[PBEsol on HSE06 geometries] HfZrO4 [Pc, No. 7], Ta–Sc defect pair (TaHf–ScHf), polar orthorhombic phase, Hf and Zr in alternate (001) planes, charge +1, spin 1/2, about C1 symmetry, nucleus: Hf with 7 O at 2.04 to 2.25 Å, 2.25 Å from the atom with the most spin: net spin within the atom's Voronoi cell = -0.009 electrons
[HSE06] wurtzite AlN [P63mc], B on Al's site next to Si on Al's site, charge 0, spin 1/2, about C1 symmetry, nucleus: Si with 4 N at 1.69 to 1.80 Å, part of the defect, 3.78 Å from the atom with the most spin: net spin within the atom's Voronoi cell = 0.001 electrons
[PBEsol on HSE06 geometries] monoclinic HfO2 [P2_1/c, No. 14], W–Mg defect pair (WHf–MgHf), charge -2, spin 1, about C1 symmetry, nucleus: Hf with 7 O at 2.06 to 2.25 Å, 3.41 Å from the atom with the most spin: net spin within the atom's Voronoi cell = 0.009 electrons
[PBEsol on HSE06 geometries] MgO [Fm-3m], Ti on Mg's site next to a vacancy of O, charge +1, spin 1/2, about C2v symmetry, nucleus: Ti with 5 O at 2.01 to 2.13 Å, part of the defect and with the most spin: net spin within the atom's Voronoi cell = 0.863 electrons